DFT results

trigonal Cd$_2$SnS$_2$Se (P3m1) was studied in PET-OMAD-S (machine-learned potential) (remark: without LO-TO splitting), where its top zone-centre optical mode equals 255 1/cm.
Within PET-OMat-S (machine-learned potential), rhombohedral Hf$_2$Ti$_2$CrC$_5$ (R$\bar{3}$m) (-2% biaxial strain in the (0001) plane) is found to have a volume per atom of 10.5 Å^3/atom.
Si2GeSn (Cm) (-3.6% uniaxial strain along [100]) was studied in LDA, where its volume per atom equals 23.0 Å^3/atom.
Within PBE+D3(BJ), hexagonal MoSSe (P$\bar{6}$m2) (-1.6% biaxial strain in the (0001) plane) (remark: doubtful) is found to have a static dielectric constant of 14.1.
rhombohedral InGa$_4$As$_5$ (R3m) was studied in LAK, where its reciprocal of the direction-averaged inverse hole effective mass equals 0.204 m_0.
rhombohedral Zn$_8$Se$_7$Te (R3m) (+1.5% uniaxial strain along [0001], other dimensions held) was studied in PBEsol (remark: doubtful: the gap is so narrow that the bands may be inverted), where its reciprocal of the direction-averaged inverse hole effective mass equals 0.252 m_0.
Within PET-OMat-S (machine-learned potential), orthorhombic HfZrSi$_2$ (Pmm2) is found to have a wavenumber of the lowest-lying optical phonon at the Brillouin zone centre (negative if imaginary) of -70.13 1/cm.
Within PBEsol, a two-dimensional crystal of PbSe (+1% biaxial strain in its plane) is found to have a reciprocal of the direction-averaged inverse hole effective mass of 0.123 m_0, an elastic strain energy of 2.219 meV per atom and a mean in-plane 2D stress (positive = tensile) of 0.797 N/m.
monoclinic WPtSe$_4$ (P2/m) was studied in optB88-vdW, where its volume per atom equals 22.9 Å^3/atom.
BaMgTe2O7 (Ama2) (-1.5% uniaxial strain along [100]) was studied in PBE, where its m$_e$* equals 1.13 m_0.
A two-dimensional crystal of GaS was studied in LDA, where its wavenumber of the lowest-lying optical phonon at the Brillouin zone centre (negative if imaginary) equals 69.45 1/cm.
cubic RbSrLaTeO$_6$ (F$\bar{4}$3m) (+1.6% biaxial strain in the (111) plane, other dimensions held) was studied in HSE06@PBE (remark: doubtful: the cells may differ in a second way, such as a distortion that only some of them made, so their differences needn't come from the stated change), where its computed band gap E$_g$ equals 4.59 eV.
tetragonal PrOCl (P4/nmm) (-3% biaxial strain in the (001) plane) was studied in LDA, where its density of electronic states g(E) within roughly 0.2 eV on either side of the Fermi level equals 3.207 states/eV per atom, its spin polarization near E$_F$ equals 100 %, its max. atomic spin moment m$_s$ equals 1.891 μ_B, its elastic strain energy equals 14.04 meV per atom and its average of the two in-plane principal stresses (tension taken as positive) equals -4.845 GPa.
MgZn2S3 (P3m1) was studied in WC, where its reciprocal of the direction-averaged inverse hole effective mass equals 0.433 m_0.
Mg2CdZn5Se8 (R3m) (-2% biaxial strain in the (0001) plane) was studied in PBE, where its computed minimum vertical band gap equals 0.916 eV.
monoclinic Ag$_2$TaNbO$_6$ (C2/c) was studied in PW91 (remark: doubtful: it includes the strain energy of another functional's geometry), where its ΔE$_f$ equals -2.02 eV atom⁻¹.
A two-dimensional crystal of VSSe (on the lattice of TiSSe) was studied in LDA, where its max. atomic spin moment m$_s$ equals 1.046 μ_B.
monoclinic SnZnO$_2$ (Cm) was studied in r2SCAN+D3(BJ) (remark: doubtful: it includes the strain energy of another functional's geometry), where its ΔE$_f$ equals -1.49 eV atom⁻¹.
A two-dimensional crystal of SnHfS$_2$Se$_2$ was studied in PW91 (remark: doubtful), where its work function φ equals 5.82 eV.
Within PBEsol, rhombohedral InAlO$_3$ (R3) (+1.5% biaxial strain in the (0001) plane) is found to have a volume per atom of 11.1 Å^3/atom.
rhombohedral Ge$_3$Si$_3$N$_8$ (R$\bar{3}$m) was studied in SevenNet-0 (machine-learned potential) (remark: without LO-TO splitting), where its top zone-centre optical mode equals 900 1/cm.
Within HSE06@PBE, rhombohedral MoSTe (R3m) is found to have a computed minimum vertical band gap of 1.834 eV.
Within PET-OMat-S (machine-learned potential), cubic InWO$_3$ (Pm$\bar{3}$m) is found to have a wavenumber of the lowest-lying optical phonon at the Brillouin zone centre (negative if imaginary) of 86.43 1/cm.
Within PBEsol, rhombohedral GeSb$_2$Se$_4$ (R$\bar{3}$m) (+1.5% biaxial strain in the (0001) plane) is found to have a volume per atom of 23.6 Å^3/atom.